Computed values

[r2SCAN (VASP)] Au in Fm3̄m, #225, He interstitial at the (111) intrinsic stacking fault: Bader charge of He (on the lowest site in the fault) = -0.1 e, shortest He-Au distance (on the lowest site in the fault) = 2.162 Å, Bader charge of He (far from the fault) = -0.1 e, shortest He-Au distance (far from the fault) = 2.329 Å, relaxation volume (far from the fault) = 15.2 Å³
[PBEsol on HSE06 geometries] m-HfO₂(001) on a-SiO₂, O vacancy (charge +2; 4.6 Å into the amorphous SiO2 from the interface; nearest its centre are Si at 1.7 Å, O at 1.9 Å and O at 2.1 Å) in a stack (remark: atoms' shifts narrowly missed their lab check; one small model of the interface): initial-state O 1s binding-energy shift caused by the defect (one atom 3.3 Å from the defect's centre, the lower in value of 2 sorts there) = 1.55 eV, initial-state O 1s binding-energy shift caused by the defect (one atom 3.3 Å from the defect's centre, the higher in value of 2 sorts there) = 2.55 eV, initial-state Si 2p binding-energy shift caused by the defect (one atom 3.4 Å from the defect's centre) = 1.01 eV, initial-state Si 2p binding-energy shift caused by the defect (one atom 3.6 Å from the defect's centre) = 1.57 eV, initial-state O 1s binding-energy shift caused by the defect (one atom 3.6 Å from the defect's centre) = 0.70 eV
[ωB97M-V//ωB97X-D3(BJ)] the gas-phase dissociation W(CO)5(PH3)⁻ (in loosely held pieces) → W(CO)4(PH3)⁻ + CO (remark: not checked against measurements): dissociation energy at 0 K = 0.76 eV
[G0W0@ωB97X-D3(BJ)//ωB97X-D3(BJ)] gaseous PhNHMe, name: N-methylaniline: binding energy of occupied level 13 (counted from the highest, with levels of like energy grouped) = 16.6 eV, binding energy of occupied level 14 (counted from the highest, with levels of like energy grouped) = 17.5 eV, binding energy of occupied level 15 (counted from the highest, with levels of like energy grouped) = 19.1 eV, binding energy of occupied level 16 (counted from the highest, with levels of like energy grouped) = 19.7 eV
[hybrid DFT (HSE06)] zinc-blende GaP in F-43m, O on P's site next to S on P's site, charge +1, spin 1/2, about Cs symmetry, nucleus: P with 4 Ga at 2.35 to 2.37 Å, 2.37 Å from the atom with the most spin, mean of 2 alike (remark: this charge is never the stable one; the isotropic part lacks core polarization): principal ³¹P hyperfine value (smallest in size) = 102 MHz, principal ³¹P hyperfine value (middle in size) = 106 MHz, principal ³¹P hyperfine value (largest in size) = 182 MHz
[RPBE on r2SCAN geometries] HfC in Fm3̄m, #225, Nb-on-Hf substitution, Δμ_i ≤ 0 and vacancy E_f ≥ 0 as the only bounds on the rich limits, no limits from other compounds (remark: not checked against measurements): solution energy (Hf-rich, Nb from bulk Nb) = -0.28 eV, solution energy (C-rich, Nb from bulk Nb) = -1.40 eV
[ωB97M-V/C-PCM//B3LYP-D4] aqueous Al-As scission with HCl as the etching species (AlCl₂(H₂O)-AsH₂ cluster for AlAs), with 3 extra waters treated explicitly, 1 mol L⁻¹ preassembled etchant, metal first coordinates the incoming group (remark: this method missed its lab check; includes the metal's uptake of water; the metal may hold too few waters): Gibbs energy of the reactant complex relative to the separated reactants (25 °C) = 2.3 kJ/mol, Gibbs energy of the first transition state relative to the separated reactants (H transfer, 25 °C) = 29.6 kJ/mol, Gibbs energy of the first intermediate relative to the separated reactants (with the bond whole and no new group other than water on the metal, 25 °C) = -88.9 kJ/mol, Gibbs energy of the second transition state relative to the separated reactants (Al-Cl forms, 25 °C) = -43.3 kJ/mol, Gibbs energy of the second intermediate relative to the separated reactants (with the bond whole and a new group other than water on the metal, 25 °C) = -82.8 kJ/mol, Gibbs energy of the product complex relative to the separated reactants (25 °C) = -95.3 kJ/mol
[LAK on r2SCAN geometries] amorphous In-Ga oxide (In:Ga = 1:5), Ga atom (bonded to 4 O; 3.12 Å from the defect) at an O vacancy (charge +2; the missing O was bonded to 4 Ga; nearest metals Ga at 2.2 Å, Ga at 2.3 Å, Ga at 3.1 Å, Ga at 3.1 Å and Ga at 3.1 Å) (remark: such values missed their lab check; a learned potential made the glass; includes a lasting rearrangement of the glass): quadrupole coupling C_Q of ⁷¹Ga = 21.8 MHz